Calculated properties

BrFeI$_2$ (space group Imm2) by r2SCAN+U+rVV10 => average Bader charge of Fe 1.24 e, average Bader charge of I -0.37 e, average Bader charge of Br -0.50 e
AlMg$_{14}$Sn (space group Amm2) by DFT (r2SCAN) => average Bader charge of Al -2.89 e, average Bader charge of Sn -2.65 e